DFT results

crystal	symmetry	case	functional	remark	result
YRh3Sn2	P6mm	neutral Rh vacancy, 36-atom cell	DFT-r2SCAN	-	mean outward shift of the defect site's first shell of neighbours -0.033 Å; largest shift of a host atom 0.093 Å
trigonal AuBi2Cu5Sn4	P3m1, #156	neutral Bi-site vacancy (next to 6 Cu), 36 atoms per supercell	DFT-r2SCAN	-	mean outward shift of the defect site's first shell of neighbours -0.033 Å; largest shift of a host atom 0.103 Å
trigonal AlAs6In5	P31m, #157	neutral As-site vacancy (site 3 of 3), 36 atoms per supercell	DFT-r2SCAN	-	mean outward shift of the defect site's first shell of neighbours -0.166 Å; largest shift of a host atom 0.543 Å
monoclinic Mn3O8Te	C2/m, #12	neutral O-site vacancy (site 2 of 3), 36 atoms per supercell	DFT-r2SCAN	not the ground state	mean outward shift of the defect site's first shell of neighbours -0.020 Å; largest shift of a host atom 0.158 Å
TaPt12Al3	P4/mmm	neutral Pt-on-Al antisite (site 2 of 2), 32-atom cell	DFT-r2SCAN	-	mean outward shift of the defect site's first shell of neighbours 0.027 Å; largest shift of a host atom 0.049 Å
tetragonal MgSn2Y	P4/mmm, #123	neutral Sn-on-Y antisite, 32 atoms per supercell	DFT-r2SCAN	-	mean outward shift of the defect site's first shell of neighbours -0.043 Å; largest shift of a host atom 0.088 Å
orthorhombic CGeSi4	Imm2, #44	neutral C-on-Si antisite (next to 1 Ge and 3 Si), 30 atoms per supercell	DFT-r2SCAN	-	mean outward shift of the defect site's first shell of neighbours -0.285 Å; largest shift of a host atom 0.342 Å
Ag2InNiF8	P2/m	neutral In-on-Ag antisite, 24-atom cell	rVV10	-	mean outward shift of the defect site's first shell of neighbours -0.222 Å; largest shift of a host atom 0.554 Å
trigonal Cd4Mg2SeTe5	P3m1, #156	neutral Cd-on-Te antisite (site 2 of 5), 48 atoms per supercell	DFT-r2SCAN	-	mean outward shift of the defect site's first shell of neighbours 0.022 Å; largest shift of a host atom 0.182 Å
tetragonal Br5GaK4	I4, #79	neutral Br-site vacancy (6-fold site), 30 atoms per supercell	DFT-HSE06	-	mean outward shift of the defect site's first shell of neighbours -0.019 Å; largest shift of a host atom 0.571 Å
triclinic Pb4SnTe6Zn	P1, #1	neutral Pb-site vacancy (site 3 of 4), 36 atoms per supercell	DFT-PBEsol	-	mean outward shift of the defect site's first shell of neighbours -0.023 Å; largest shift of a host atom 0.863 Å
trigonal Br6Li2Pd	P-31m, #162	neutral Li-on-Br antisite, 27 atoms per supercell	r2SCAN+D3(BJ)	-	mean outward shift of the defect site's first shell of neighbours 0.011 Å; largest shift of a host atom 0.563 Å
monoclinic GeS4SeSn4	Cm, #8	neutral Sn-site vacancy (site 1 of 4), 30 atoms per supercell	DFT-PBEsol	-	mean outward shift of the defect site's first shell of neighbours 0.096 Å; largest shift of a host atom 0.202 Å
rhombohedral In4SSe3	R3m, #160	neutral In-on-Se antisite (site 1 of 3), 32 atoms per supercell	r2SCAN+D3(BJ)	-	mean outward shift of the defect site's first shell of neighbours -0.088 Å; largest shift of a host atom 0.094 Å
monoclinic AgBiSe3Sr	P21/m, #11	neutral Se-site vacancy (next to 1 Ag, 2 Bi and 3 Sr), 24 atoms per supercell	DFT-r2SCAN	-	mean outward shift of the defect site's first shell of neighbours -0.107 Å; largest shift of a host atom 0.575 Å
tetragonal Se4SnZn2	P-42m, #111	neutral Zn-on-Sn antisite, 28 atoms per supercell	DFT-r2SCAN	-	mean outward shift of the defect site's first shell of neighbours -0.110 Å; largest shift of a host atom 0.127 Å
monoclinic Ge2SSe	Cm, #8	neutral Ge-site vacancy (site 7 of 8), 48 atoms per supercell	DFT-PBEsol	-	mean outward shift of the defect site's first shell of neighbours 0.039 Å; largest shift of a host atom 0.128 Å
tetragonal Co8Ti	I4/mmm, #139	neutral Co-site vacancy (next to 10 Co and 2 Ti), 27 atoms per supercell	DFT-r2SCAN	doubtful	mean outward shift of the defect site's first shell of neighbours -0.015 Å; largest shift of a host atom 0.167 Å
orthorhombic Cr2FeO4	Cmcm, #63	neutral Cr-on-Fe antisite, 42 atoms per supercell	DFT-r2SCAN	-	mean outward shift of the defect site's first shell of neighbours 0.013 Å; largest shift of a host atom 0.057 Å
Pd3Ni	P4/mmm	neutral Pd vacancy (next to 12 Pd), 32-atom cell	DFT-r2SCAN	-	mean outward shift of the defect site's first shell of neighbours -0.034 Å; largest shift of a host atom 0.037 Å
tetragonal Al5Pt4Rh	P4/m, #83	neutral Al-site vacancy (14-fold site), 30 atoms per supercell	DFT-r2SCAN	-	mean outward shift of the defect site's first shell of neighbours -0.018 Å; largest shift of a host atom 0.117 Å
tetragonal Al3FeIr4	P4/mmm, #123	neutral Fe-site vacancy, 32 atoms per supercell	DFT-r2SCAN	-	mean outward shift of the defect site's first shell of neighbours 0.008 Å; largest shift of a host atom 0.059 Å
monoclinic F6InRh	C2/m, #12	neutral F-site vacancy (site 1 of 2), 32 atoms per supercell	r2SCAN+D3(BJ)	-	mean outward shift of the defect site's first shell of neighbours -0.010 Å; largest shift of a host atom 0.132 Å
Zr8C3N5	Cm	neutral C vacancy (site 3 of 3), 48-atom cell	DFT-r2SCAN	-	mean outward shift of the defect site's first shell of neighbours 0.104 Å; largest shift of a host atom 0.116 Å
tetragonal As2MgPd7Te2	I4/mmm, #139	neutral As-on-Pd antisite (12-fold site), 24 atoms per supercell	DFT-r2SCAN	-	mean outward shift of the defect site's first shell of neighbours -0.006 Å; largest shift of a host atom 0.051 Å
Pt4Cu2Al9	P-1	neutral Cu-on-Pt antisite (next to 8 Al, 1 Cu and 2 Pt), 30-atom cell	DFT-r2SCAN	-	mean outward shift of the defect site's first shell of neighbours -0.013 Å; largest shift of a host atom 0.059 Å
hexagonal Ge2HfNi3	P63/mmc, #194	neutral Hf-on-Ni antisite (14-fold site), 36 atoms per supercell	DFT-r2SCAN	-	mean outward shift of the defect site's first shell of neighbours 0.069 Å; largest shift of a host atom 0.159 Å
monoclinic AsBePSn	Cc, #9	neutral P-site vacancy, 32 atoms per supercell	DFT-r2SCAN	doubtful: a label or description may not fit the structure that was computed	mean outward shift of the defect site's first shell of neighbours 0.475 Å
monoclinic HfO8P2Sr	C2/m, #12	neutral O-site vacancy (site 1 of 3), 36 atoms per supercell	DFT-HSE06	-	mean outward shift of the defect site's first shell of neighbours -0.379 Å; largest shift of a host atom 0.406 Å
tetragonal Ca2CoPt3Si4	P-4m2, #115	neutral Si-site vacancy (site 2 of 3), 30 atoms per supercell	DFT-r2SCAN	-	mean outward shift of the defect site's first shell of neighbours 0.009 Å; largest shift of a host atom 0.061 Å
monoclinic SSe7Zn8	Cm, #8	neutral S-on-Se antisite (site 5 of 5), 32 atoms per supercell	DFT-r2SCAN	-	mean outward shift of the defect site's first shell of neighbours -0.086 Å; largest shift of a host atom 0.091 Å
TiCoAl	Cmcm	neutral Al vacancy, 36-atom cell	DFT-r2SCAN	-	mean outward shift of the defect site's first shell of neighbours -0.021 Å; largest shift of a host atom 0.160 Å